A F–F defect pair (F<sub>O</sub>–F<sub>i</sub>) in IGZO [P2/m, monoclinic] (Ga and Zn ordered in rows, charge +2, spin 1, on the O site with 2 Ga and 2 Zn at a mean 1.99 Å, about C1 symmetry, nucleus: Zn with 5 O at 1.96 to 2.13 Å, 5.05 Å from the atom with the most spin) was studied in r2SCAN on HSE06 geometries (remark: the defect's images may have set the spin's place), where its eQV_zz/h (⁶⁷Zn) equals -10.0 MHz and its spin density integrated over the atom's Voronoi cell equals 0.013 electrons. Pt on Zn's site in wurtzite ZnO [P63mc] (charge +1, spin 1/2, about Cs symmetry, nucleus: Zn with 4 O at 1.96 to 2.01 Å, 3.05 Å from the atom with the most spin, mean of 2 alike) was studied in HSE06, where its eQV_zz/h (⁶⁷Zn) equals 7.78 MHz, its electric field gradient asymmetry parameter equals 0.53, its spin density integrated over the atom's Voronoi cell equals 0.010 electrons, its atomic s spin population ρ<sub>s</sub> (PAW sphere) equals -0.002 electrons, its integrated p spin density inside the atomic PAW sphere equals -0.001 electrons and its integrated d spin density inside the atomic PAW sphere equals 0.006 electrons.